Computed values

With r2SCAN, we obtain for MgAu2In2 (Pmmn) a plasma energy of 6.77 eV, a root-mean-square Fermi velocity of 11.7 ×10⁵ m/s, a product of electrical resistivity ρ and carrier mean free path λ of 13.2 ×10⁻¹⁶ Ω m², a smallest intraband plasma frequency of 5.15 eV, a maximum Drude plasma frequency of 7.70 eV and a product of bulk resistivity and mean free path (ρ0λ) along the optimal axis of 10.4 ×10⁻¹⁶ Ω m².